Computed values

SrB2Te4 in Cccm, #66 by DFT-PBEsol -> elastic Debye temperature 204.3 K
Cu2PdY3 in P4/mmm, #123 by PET-MAD-S 1.6 (machine-learned potential) -> elastic constant C44 30.43 GPa, Poisson's ratio (Hill average) 0.311, longitudinal speed of sound in a polycrystal 4.227 km/s, transverse speed of sound in a polycrystal 2.212 km/s, elastic Debye temperature 267.0 K
NbPt2 in Immm by DFT-PBEsol (remark: without LO-TO splitting) -> highest zone-center phonon 199 cm-1
Y2Ru2Zn in Immm by MACE-MPA-0 (machine-learned potential) (remark: without LO-TO splitting) -> highest zone-center phonon 191 cm-1
ordered Ga0.8Al0.2P0.6Sb0.4 in R3m, #160 by DFT-HSE06 -> formation energy -0.37 eV/atom
Al4CuAg in R-3m, #166 by DFT-r2SCAN -> resistivity times mean free path, ρλ (along c) 10.94 10⁻¹⁶ Ω m²
AuLaTe2 in C2/m, #12 by WC -> calculated band gap 0.34 eV
ordered W0.5Mo0.5Al5 in P312, #149 by EAM (force field) (remark: without LO-TO splitting) -> highest zone-center phonon 280 cm-1
PtNi2 in Cmcm by PET-OMat-S (machine-learned potential) -> volume 12.5 Å³/atom
CaHgO2 in P63/mmc by PET-OMAD-S (machine-learned potential) -> lowest optical phonon at the zone centre (negative if imaginary) 52.18 cm⁻¹, mean lattice thermal conductivity at 300 K 12.46 W/(m K), lattice thermal conductivity across the c axis at 300 K 11.48 W/(m K), lattice thermal conductivity along the c axis at 300 K 14.42 W/(m K), mean lattice thermal conductivity at 300 K with a single isotope of each element 12.69 W/(m K)
CuPtLaCa in P3m1, #156 by DFT-PBEsol -> resistivity times mean free path, ρλ (mean over directions) 21.30 10⁻¹⁶ Ω m², resistivity times mean free path, ρλ (in the basal plane) 26.31 10⁻¹⁶ Ω m², resistivity times mean free path, ρλ (along c) 15.43 10⁻¹⁶ Ω m², Poisson's ratio (Hill average) 0.344, longitudinal speed of sound in a polycrystal 3.605 km/s, transverse speed of sound in a polycrystal 1.758 km/s
CdPbNa2Cl6 in R3, #146, ε_[1-100] = +0.5%, uniaxial by DFT-PBEsol -> volume 26.3 Å³/atom
Al4Ga2N3As3 in Cm, #8 by DFT-PBEsol -> elastic Debye temperature 428.0 K
LiNbO3-type magnesium titanium trioxide in R3c, #161, ε_[0001] = -1%, uniaxial by DFT-PBEsol -> calculated band gap 3.43 eV [measured: unstrained MgTiO3 (R-3): band gap = 3.7 eV (298 K)]
Sn2YAg in P4/mmm, #123 by DFT-HSE06 -> volume 23.5 Å³/atom
FeSr2O2Cl2 in I4/mmm, #139 by SevenNet-l3i5 (machine-learned potential) -> shear modulus (Hill average) 26.04 GPa, Young's modulus (Hill average) 66.78 GPa, elastic constant C11 120.6 GPa, elastic constant C12 65.72 GPa, elastic constant C13 26.31 GPa, elastic constant C33 49.64 GPa